- MoCrRh6 (No. 123): r2SCAN meta-GGA CIE L* 88, CIE a* 2, colour coordinate b* 0.00, chroma (C*ab) 2
- Y2Ir3Zn (No. 166): r2SCAN meta-GGA CIE L* 78, CIE a* 0.00, colour coordinate b* -3, chroma (C*ab) 3